Calculated properties

## Pd$_{2}$Si(10-10) (P-62m) contact on AlGaN$_{2}$(010) (Pmc2$_{1}$) [wurtzite (10-10)]
r²SCAN+rVV10 with HSE06 band edges results
remark: this method failed a lab check: a barrier's change between two metals on one substrate
n-type SBH: 1.97 eV
p-type SBH: 2.42 eV

## Ta(110) (Im-3m) contact on SrGd$_{2}$O$_{4}$(100) (Pnma), fit 2
r²SCAN+rVV10 with HSE06 band edges results
remark: this method failed a lab check: a barrier's change between two metals on one substrate; 4f levels left out
n-type SBH: 2.32 eV
p-type SBH: 2.76 eV

## Pm-3m ScPt3(100) on Fm-3m LiF(100), fit 2
r²SCAN+rVV10 with HSE06 band edges results
remark: this method failed a lab check: a barrier's change between two metals on one substrate
n-type SBH: 5.09 eV
p-type SBH: 6.76 eV

## Au(111) (Fm-3m) contact on CdAs$_{2}$O$_{6}$(10-10) (P-31m)
r²SCAN+rVV10 with HSE06 band edges results
remark: this method failed a lab check: a barrier's change between two metals on one substrate
n-type SBH: 0.0698 eV
p-type SBH: 4.15 eV

## monolayer MoSi2N4 on AuIn2(111)
r²SCAN+rVV10 with HSE06 band edges results
remark: this method failed a lab check: a barrier's change between two contacts, against spectra
n-type SBH: 0.243 eV
p-type SBH: 2.13 eV

## NbS$_{2}$–HfS$_{2}$ monolayer interface
r²SCAN+rVV10 with HSE06 band edges results
remark: this method failed a lab check: a barrier's change between two contacts, against spectra
n-type SBH: 1.28 eV
p-type SBH: 0.769 eV

## TaO$_{2}$(100) (P4$_{2}$/mnm) contact on Nb$_{2}$O$_{5}$(100) (C2/c)
r²SCAN+rVV10 with HSE06 band edges results
remark: this method failed a lab check: a barrier's change between two metals on one substrate
n-type SBH: 0.475 eV
p-type SBH: 3.63 eV

## CrB(010) (Cmcm) contact on InGaP$_{2}$(100) (P-4m2) [zincblende (110)]
r²SCAN+rVV10 with HSE06 band edges results
remark: this method failed a lab check: a barrier's change between two metals on one substrate
n-type SBH: 0.833 eV
p-type SBH: 0.948 eV

## Zn(0001) (P6$_{3}$/mmc) contact on SrSb$_{2}$O$_{6}$(11-20) (P-31m)
r²SCAN+rVV10 with HSE06 band edges results
remark: this method failed a lab check: a barrier's change between two metals on one substrate
n-type SBH: 0.845 eV
p-type SBH: 4.01 eV

## Cu$_{2}$GeTe$_{3}$(121) (Imm2) contact on Al$_{4}$CO$_{4}$(010) (Cmc2$_{1}$)
r²SCAN+rVV10 with HSE06 band edges results
remark: this method failed a lab check: a barrier's change between two metals on one substrate
n-type SBH: 2.76 eV
p-type SBH: 2.45 eV

## P-6m2 WC(10-11) on P-3m1 Ge2Sb2Te5(0001)
r²SCAN+rVV10 with HSE06 band edges results
remark: this method failed a lab check: a barrier's change between two metals on one substrate
n-type SBH: -0.127 eV
p-type SBH: 0.460 eV

## ScPt(111) (Pm-3m) contact on WS$_{2}$(0001) (P6$_{3}$/mmc)
r²SCAN+rVV10 with HSE06 band edges results
remark: this method failed a lab check: a barrier's change between two metals on one substrate
n-type SBH: 0.459 eV
p-type SBH: 1.05 eV

## Al(111) (Fm-3m) contact on Lu$_{2}$WO$_{6}$(001) (P2/c)
r²SCAN+rVV10 with HSE06 band edges results
remark: this method failed a lab check: a barrier's change between two metals on one substrate
n-type SBH: 0.730 eV
p-type SBH: 4.01 eV

## I4/mcm Hf2Ge(112) on Pnma LaGaO3(110)
r²SCAN+rVV10 with HSE06 band edges results
remark: this method failed a lab check: a barrier's change between two metals on one substrate
n-type SBH: 1.19 eV
p-type SBH: 4.32 eV

## FeCo(110) (Pm-3m) contact on Lu$_{2}$O$_{3}$(110) (Ia-3)
r²SCAN+rVV10 with HSE06 band edges results
remark: this method failed a lab check: a barrier's change between two metals on one substrate
n-type SBH: 2.14 eV
p-type SBH: 3.57 eV

## Cr$_{2}$AlC(0001) (P6$_{3}$/mmc) contact on PbTiO$_{3}$(100) (P4mm)
r²SCAN+rVV10 with HSE06 band edges results
remark: this method failed a lab check: a barrier's change between two metals on one substrate
n-type SBH: 0.293 eV
p-type SBH: 2.56 eV